1. monoclinic Y2Sc3N5 [C2/m]: GGA-PBEsol bulk modulus 187 GPa